First-principles data

In₂AgSbTe₂ [I4̄m2, tetragonal] by HSE06+D3 → theoretical band gap 0.63 eV
hexagonal GaInO₃ by r2SCAN+rVV10 → shear modulus 83 GPa, Young's modulus 219 GPa
BaSiP₂O₈ [C2/m, monoclinic] by DFT-r2SCAN → volume 12.5 Å³/atom
BiDyBr₆ [C2, monoclinic] by r2SCAN+rVV10 (remark: 4f moments left out) → magnetic moment 0.00 μB/atom